Calculated properties

At the DFT (PBEsol) level, substitutional platinum on the rhodium site (Pt_{Rh}) in corundum-type Rh2O3 (substituted fraction x = 1/16) (remark: doubtful) shows a net spin moment of the cell of 0.331 μB and a largest spin moment on one atom of 0.067 μB.

According to r2SCAN meta-GGA, a (101) slab of tetragonal CuO (No. 131) (7.6 Å slab) (remark: doubtful: it includes the strain energy of another functional's geometry) has a surface energy of 0.82 J/m2.

At the DFT (PBE) level, a (11-20) slab of CuPt-ordered In0.5Ga0.5Sb (No. 160) (11.4 Å slab) shows an electron affinity of 4.07 eV.

At the HSE06@PBE level, a (001) slab of monoclinic Mg5Zn2O7 (No. 12) (13.2 Å slab) shows an electron affinity of 2.22 eV.